First-principles data

| Crystal | Space group | Functional | Remark | Energy of the lowest plasmon for the best-conducting or the mean polarisation [eV] |
|---|---|---|---|---|
| SrNi<sub>2</sub>Al<sub>9</sub> | P6/mmm | r2SCAN, for the best-conducting or the mean polarisation | above a zero of ε1 at 0.97 eV that is too damped to count | 14.71 |
| HoNiSn | Pnma | r2SCAN, for the best-conducting or the mean polarisation | above a zero of ε1 at 1.22 eV that is too damped to count | 14.82 |